Simulation summary

Formula, Space group, expt., Functional, Remark, Formation enthalpy [eV atom⁻¹]
CSi₇, "Cm, no. 8", -, AM05, doubtful: it includes the strain energy of another functional's geometry, 0.2
VPt₇Si₅Ge₃, "Pm, no. 6", -, MS2, doubtful: it includes the strain energy of another functional's geometry, -0.5
TaW₂MoSi₈, "P2/m, no. 10", -, PET-MAD-S 1.6 (machine-learned potential), -, -0.4
SnHgSe₂, "Cm, no. 8", -, LDA, doubtful: it includes the strain energy of another functional's geometry, -0.2
rock-salt ZrC, Fm-3m, formation enthalpy -45 kcal/mol (NaCl type), LDA, -, -1.0
YIn₃O₆, "R3, no. 146", -, GGA-PBEsol, -, -2.1
SbTaC₂, "R3m, no. 160", -, PBE+D3(BJ), -, 0.6
TaWMoS6, P3m1, -, r²SCAN, doubtful: it includes the strain energy of another functional's geometry, -1.0
Pb₂Si₄C₅Ge, "P3m1, no. 156", -, rev-vdW-DF2, -, 0.3
Ge4Te3Se, R3m, -, GGA-PBE, doubtful: it includes the strain energy of another functional's geometry, -0.1
LaCu₂AlO₄, "C2/m, no. 12", -, GGA-PBEsol, -, -2.1
WS₂, "P4₂/mnm, no. 136", "WS2 (C7, P63/mmc): formation enthalpy -259.4 kJ/mol, or -0.8962 eV/atom (298.15 K)", GGA-PBEsol, -, -0.5
TiNiZn₂, "Fm-3m, no. 225", -, PW91, -, -0.2
PdMnSi, P-62m, -, GGA-PBEsol, -, -0.4
Ni₂AlAs, "Pmn2₁, no. 31", -, LDA, -, -0.5
CuCrS₂, "P-3m1, no. 164", -, r²SCAN, -, -0.7
ordered SrTi₀.₅Zr₀.₅O₃, "Fm-3m, no. 225", -, GGA-PBE, doubtful: it includes the strain energy of another functional's geometry, -3.2
ScMoGa₂, "Pmm2, no. 25", -, GGA-PBE, doubtful: it includes the strain energy of another functional's geometry, -0.2
ordered Hf₀.₅Ti₀.₅Cl₄, "P2, no. 3", -, LDA, doubtful: it includes the strain energy of another functional's geometry, -1.9
ordered Ti₀.₅Zr₀.₅N, "P-6m2, no. 187", -, PET-OMat-S (machine-learned potential), -, -1.7
Cd3ZnN, Pm-3m, -, BLYP, -, 0.4
ordered BaHf₀.₅Zr₀.₅As₂, "P4mm, no. 99", -, MACE-MPA-0 (machine-learned potential), -, -1.0
Pb2RuNbO6, P4/mmm, -, PW91, doubtful: it includes the strain energy of another functional's geometry, -1.6
ordered CuIn₀.₅Al₀.₅S₂, "I-4, no. 82", -, revPBE, doubtful: it includes the strain energy of another functional's geometry, -0.6
FeZnTe₂, "P-4m2, no. 115", -, rev-vdW-DF2, -, 0.0
HfWC₂, "P4/mmm, no. 123", -, PW91, -, -0.4
ordered Cd₀.₅Zn₀.₅Se, "Cm, no. 8", -, MACE-MPA-0 (machine-learned potential), -, -0.7
AgCrWS4, P2/m, -, r²SCAN, doubtful: it includes the strain energy of another functional's geometry, -0.6
PtGe₂Se₃, "Immm, no. 71", -, SevenNet-l3i5 (machine-learned potential), -, -0.1
Ta₃CN₂, "Cm, no. 8", -, PET-OMat-S (machine-learned potential), -, -0.9
ScInN2, Pmm2, -, PET-MAD-S 1.6 (machine-learned potential), -, -1.1
Ga₃ScO₆, "R32, no. 155", -, GGA-PBE, doubtful: it includes the strain energy of another functional's geometry, -2.2